Simulation summary

compound & case & method & remark & ΔG_ads (harmonic approximation, 200 °C, 10 Pa) [eV] & ΔG_ads (harmonic approximation, 300 °C, 10 Pa) [eV] & ΔG_ads (harmonic approximation, 400 °C, 10 Pa) [eV] \\
\hline
Al(dmap)Cl2 adsorbed on Al/Cu-terminated θ-CuAl2(101) & dmap: 1-dimethylamino-2-propoxide & optB88-vdW//rev-vdW-DF2 & the same calculation in rev-vdW-DF2 missed its lab check on binding energies & -0.37 & -0.09 & 0.19 \\